Calculated properties

## Ag4Cu4PO5 [C2], well-separated dopants
r²SCAN results
shortest distance between the two P atoms: 4.887 Å